DFT results

Task: estimate the PET-MAD-S 1.6 (machine-learned potential) result for neutral V(Pd) (next to 4 Pd and 8 Pt) in IrPt₄Pd₃ (space group C2/m) (relative to the pure elements, supercell of 32 atoms).
Answer: formation enthalpy 1.21 eV

Task: estimate the SevenNet-0 (machine-learned potential) result for a neutral Mo-on-Ag antisite (site 1 of 2) in Mo12PtAg2Al (space group P2/m) (32-atom cell, from the pure elements).
Answer: formation enthalpy -1.42 eV

Q: What does r2SCAN+rVV10 give for a neutral Cu vacancy (site 5 of 5) in Cu14ZnIn (space group P4/mmm) (32-atom cell, from the pure elements)?
A: The formation enthalpy is 1.03 eV.

Q: What does hybrid DFT (HSE06) give for neutral V(Nb) (next to 3 Nb and 5 W) in Nb₁₁W₅ (space group Pm-3m) (in the tungsten-rich limit, using a cell of 32 atoms) (remark: doubtful: it includes the strain energy of another functional's geometry)?
A: The formation enthalpy is 4.11 eV.

Task: estimate the BEEF-vdW result for neutral Sbᵢ in Hf₂ZrNi₄Sb₄ (space group I-42m) (relative to the pure elements, supercell of 33 atoms) (remark: doubtful: it includes the strain energy of another functional's geometry).
Answer: formation enthalpy 2.08 eV

Task: estimate the SevenNet-l3i5 (machine-learned potential) result for neutral V(O) in double perovskite Ba₂CdTeO₆ (relative to the pure elements, supercell of 30 atoms).
Answer: formation enthalpy 2.95 eV

Q: What does DFT-LDA give for neutral V(S) (site 6 of 8) in HfZr₂TiS₈ (space group Cm) (relative to the pure elements, supercell of 24 atoms) (remark: doubtful: it includes the strain energy of another functional's geometry)?
A: The formation enthalpy is 4.29 eV.

Q: What does hybrid DFT (HSE06) give for neutral V(Co) (site 3 of 3) in TaMoCo₅Al (space group Amm2) (relative to the pure elements, supercell of 32 atoms) (remark: doubtful: it includes the strain energy of another functional's geometry)?
A: The formation enthalpy is 0.01 eV.

Q: What does MACE-MPA-0 (machine-learned potential) give for neutral V(Ca) in Sr₂CaSnTe₄ (space group P2/m) (relative to the pure elements, supercell of 32 atoms)?
A: The formation enthalpy is 3.86 eV.

Q: What does DFT (PBEsol) give for a neutral Ca interstitial in SrCa3Pd4 (space group P4/mmm) (32-atom cell, from the pure elements)?
A: The formation enthalpy is 2.02 eV.

Task: estimate the DFT (PBEsol) result for neutral V(In) in NaIn₃ (space group Pm-3m) (in the indium-rich limit, using a cell of 32 atoms).
Answer: formation enthalpy 0.55 eV

Task: estimate the hybrid DFT (HSE06) result for neutral Ga(P) (next to 2 B) in InGaBP₃ (space group Imm2) (relative to the pure elements, supercell of 30 atoms) (remark: doubtful: it includes the strain energy of another functional's geometry).
Answer: formation enthalpy 0.82 eV